Calculated properties

Calculations on a neutral sulfur interstitial in Sc₅PS₄ (Immm) (30 atoms per supercell) with PBEsol yield a DOS near EF (about ±0.4 eV) of 0.427 states/eV per atom.
Calculations on europium on the barium site in BaPt₄In (F-43m) (1 out of 4) with PBEsol yield an a-axis lattice constant of 7.690 Å, a doped-site bond distance d_avg, averaged over the 16 nearest neighbours of 3.175 Å and an atomic volume change ΔΩ/Ω0 of -1.337 %.